First-principles data

| Formula | Theory | Remark | Result |
|---|---|---|---|
| TaN(101̄0) [P6̄m2] deposited on cubic Li₃Sb(100) | r2SCAN+rVV10 with HSE06 band edges | this method failed a lab check: a barrier's change between two metals on one substrate | electron barrier 1.20 eV; hole barrier -0.17 eV |
| R-3m Sb2Te3(0001) on P4/n SrBr2(110) | r2SCAN+rVV10 | - | work of separation 0.23 J/m²; shortest distance across 3.50 Å; interface dipole -0.24 eV |
| In0.375Al0.625As0.875P0.125/In0.3125Ga0.6875As on GaAs(001) | HSE06+SOC | - | electron barrier from the first layer into the second -0.510 eV; hole barrier from the first layer into the second -0.372 eV; theoretical first layer's gap 1.760 eV; theoretical second layer's gap 0.878 eV |
| cubic AgI(100)/tetragonal AgInTe₂(001) interface, fit 2 | r2SCAN+rVV10 with HSE06 band edges | not checked against measurements | valence offset (film less substrate) -0.38 eV; conduction offset (film less substrate) 1.10 eV |